At the PBE level, PtCu (C2) (remark: doubtful) shows a density of states within about 0.4 eV of the Fermi level of 0.709 states/eV per atom.